First-principles data

## intermetallic CaPdAu<sub>4</sub> (space group No. 38)
BEEF-vdW results
volume: 21.4 Å3/atom

## TaGeSb (space group No. 129)
PET-OMat-S (machine-learned potential) results
volume: 19.5 Å3/atom